Calculated properties

Within LDA, In₂S₄Te [C2/m] (remark: doubtful: it includes the strain energy of another functional's geometry) is found to have a formation energy referenced to the C2/m phases of In₂Te₅ and In₂S₅ of -97.54 meV atom⁻¹.
In₂STe₄ [C2/m] was studied in rev-vdW-DF2 (remark: doubtful: the cell and its end members may not have kept one structure), where its formation energy referenced to the C2/m phases of In₂Te₅ and In₂S₅ equals 91.81 meV atom⁻¹.